Calculated properties

crystal; space group; theory; result
Ag₂CoNi₂Rh; P1, #1; PBEsol; mean distance from Ni to its 12 nearest neighbours 2.614 Å
Au₅Cu₃Ni; Fmm2, #42; PBEsol; mean distance from Ni to its 12 nearest neighbours 2.715 Å
Co₃Cu₆NiPt₂; Cm, #8; r2SCAN; "mean distance from Ni to its 12 nearest neighbours 2.569 Å; mean distance from Co to its 12 nearest neighbours 2.567 Å"
Al₆NiTi₃; Amm2, #38; r2SCAN; mean distance from Ni to its 12 nearest neighbours 2.713 Å
CoMo₄NiRu₆; Cm, #8; r2SCAN; "mean distance from Ni to its 12 nearest neighbours 2.643 Å; mean distance from Co to its 12 nearest neighbours 2.642 Å"
Ir2CoNiRh2Al8; Imm2; r2SCAN; mean distance from Ni to its 12 nearest neighbours 2.643 Å
CoIr₃Ni₃Ru₅; Imm2, #44; r2SCAN; mean distance from Ni to its 12 nearest neighbours 2.629 Å
Fe2PtCo5Ni; Cm; PBEsol; "mean distance from Ni to its 12 nearest neighbours 2.477 Å; mean distance from Co to its 12 nearest neighbours 2.505 Å"
Co₄Fe₂Ni₂Pt; C2/m, #12; PBEsol; "mean distance from Ni to its 12 nearest neighbours 2.491 Å; mean distance from Co to its 12 nearest neighbours 2.505 Å"
Fe₅GaIr₃Ni₃; C2, #5; PBEsol; "mean distance from Ni to its 12 nearest neighbours 2.562 Å; mean distance from Ir to its 12 nearest neighbours 2.562 Å"
Cu₅Ir₄NiPt₄; P1, #1; r2SCAN; mean distance from Ni to its 12 nearest neighbours 2.661 Å
Co₆FeNi₂; C2/m, #12; r2SCAN; mean distance from Ni to its 12 nearest neighbours 2.483 Å